Compound & Theory & Shortest distance to an Cu atom at the transition state of the lowest-barrier hop [Å] & Adatom height at the transition state of the easiest hop, relative to the clean surface's outermost atom [Å] & Bader charge at the saddle point of the lowest-barrier hop [e] & Absolute value of the Hirshfeld-projected spin moment on the adatom, easiest-hop TS [μB] \\
\hline
V monomer on Cu(111) & r2SCAN+rVV10 & 2.43 & 1.96 & 0.73 & 3.27 \\